Computed values

With r2SCAN meta-GGA, we obtain for vacancy-mediated migration of Pt in AlCTa2 (#194) (on Al's site, paired with a vacancy of Al) a local magnetic moment on Pt in the most stable configuration of 0 Bohr magnetons, a ground-state relaxation volume of 1.6 Å³, a shortest Pt-Ta distance in the lowest-energy state of 2.85 Å and a shortest Pt-Al distance in the lowest-energy state of 2.88 Å.